Calculated properties

In4Ga3N7 [I-4m2] / HSE06 / calculated widest gap in the density of states around E_F 1.231 eV / calculated HOMO-LUMO gap 1.231 eV
rhombohedral graphite (carbon), S_C, sublattice concentration 1/64 / TM / calculated widest gap in the density of states around E_F 0.237 eV / calculated HOMO-LUMO gap 0.237 eV [observed: undoped C (diamond, Fd-3m): band gap = 5.4 eV (298 K)]